Crystal	Space group	Functional	Result
Ag4AuBr5	R3m	r²SCAN+rVV10	mean Bader basin volume (Ag) 24.4 Å³; mean Bader basin volume (Au) 28.2 Å³; mean Bader basin volume (Br) 32.7 Å³
(NH4)2PO3F·H2O	P21/c	r²SCAN+rVV10	mean Bader basin volume (N) 16.8 Å³; mean Bader basin volume (H) 2.4 Å³; mean Bader basin volume (P) 3.0 Å³; mean Bader basin volume (O) 18.5 Å³; mean Bader basin volume (F) 16.5 Å³
CeY3S6	P21/m	r²SCAN	mean Bader basin volume (Ce) 20.0 Å³; mean Bader basin volume (Y) 14.5 Å³; mean Bader basin volume (S) 29.3 Å³
K3Pr(PO4)2	P21/m	r²SCAN	mean Bader basin volume (K) 18.2 Å³; mean Bader basin volume (Pr) 16.8 Å³; mean Bader basin volume (P) 2.8 Å³; mean Bader basin volume (O) 15.7 Å³
Zr5Ga6	Cmmm	r²SCAN	mean Bader basin volume (Zr) 16.5 Å³; mean Bader basin volume (Ga) 20.9 Å³
Bi2PdO4	I4cm	r²SCAN	mean Bader basin volume (Bi) 24.5 Å³; mean Bader basin volume (Pd) 14.2 Å³; mean Bader basin volume (O) 13.1 Å³
Sr3In9Ga2	Immm	r²SCAN	mean Bader basin volume (Sr) 21.0 Å³; mean Bader basin volume (In) 29.8 Å³; mean Bader basin volume (Ga) 24.4 Å³
MnFe5	Cm	r²SCAN	mean Bader basin volume (Mn) 12.2 Å³; mean Bader basin volume (Fe) 12.7 Å³
Ba2CdTe3	Pnma	r²SCAN+rVV10	mean Bader basin volume (Ba) 29.4 Å³; mean Bader basin volume (Cd) 22.7 Å³; mean Bader basin volume (Te) 47.6 Å³
TlSbTe2	R-3m	r²SCAN+rVV10	mean Bader basin volume (Tl) 31.2 Å³; mean Bader basin volume (Sb) 25.7 Å³; mean Bader basin volume (Te) 38.1 Å³
CaPd4AuSn2	R-3m	r²SCAN	mean Bader basin volume (Ca) 11.9 Å³; mean Bader basin volume (Pd) 18.8 Å³; mean Bader basin volume (Au) 18.5 Å³; mean Bader basin volume (Sn) 19.0 Å³
Ca6In2ON	Fm-3m	r²SCAN	mean Bader basin volume (Ca) 15.0 Å³; mean Bader basin volume (In) 53.3 Å³; mean Bader basin volume (O) 17.7 Å³; mean Bader basin volume (N) 20.1 Å³